DFT results

PBE+D3(BJ) run on orthorhombic terbium lanthanum telluride TbLaTe₆ (Amm2) (remark: not the ground state) finished: mean atomic volume = 30.1 A^3/atom
SevenNet-0 (machine-learned potential) run on hexagonal Ca₄Sb₂Se (P6̄m2) (remark: doubtful: it relaxed to a cell whose proportions differ from the given one's by over 8%) finished: mean atomic volume = 35.0 A^3/atom
DFT-r2SCAN run on monoclinic cadmium zinc telluride CdZnTe₂ (Cm) finished: mean atomic volume = 31.7 A^3/atom
PET-OMat-S (machine-learned potential) run on monoclinic TiSiO₄ (titanium orthosilicate) (C2) (remark: doubtful) finished: mean atomic volume = 19.1 A^3/atom
DFT-PBEsol run on Be4Te3Se (P-43m) finished: mean atomic volume = 20.8 A^3/atom
DFT-PBEsol run on triclinic Pd₄Se₄TeS₃ (P1) finished: mean atomic volume = 20.9 A^3/atom
DFT-PBE run on orthorhombic gallium aluminum phosphide GaAl₅P₆ (Pmm2) finished: mean atomic volume = 20.9 A^3/atom
DFT-PBEsol run on tetragonal HfWSn₂Si₄O₁₆ (P4̄m2) finished: mean atomic volume = 10.8 A^3/atom